DFT results

crystal	symmetry	case	functional	remark	result
zinc blende GaSb	F-43m, cubic	Mo_i	r2SCAN+rVV10	this charge state isn't settled	distance from the Mo atom to its nearest neighbour, Ga (charge +2) 2.64 Å
zinc-blende GaP	F-43m	interstitial Mo	DD-RSH-CAM	-	distance from the Mo atom to its nearest neighbour, Ga (charge +2) 2.53 Å; distance from the Mo atom to its nearest neighbour, Ga (charge +1) 2.50 Å; distance from the Mo atom to its nearest neighbour, Ga (charge 0) 2.49 Å